Simulation summary

Formula  Symmetry  Method  Volume-normalised absorption cross-section of a small spherical particle in water over 400–700 nm [μm²/μm³]  Volume-normalised absorption cross-section of a small spherical particle in water over 700–1350 nm [μm²/μm³]
Sc5SbTe4  I4/m  r2SCAN+rVV10  14  19
monoclinic KGe<sub>2</sub>Cl<sub>6</sub>  C2/m  r2SCAN+rVV10  24  1.4
tetragonal ditantalum silicide (Ta<sub>2</sub>Si)  I4/mcm  r2SCAN  11  5.3
rhombohedral Rh<sub>4</sub>LaSe<sub>8</sub>  R-3m  r2SCAN  12  2.2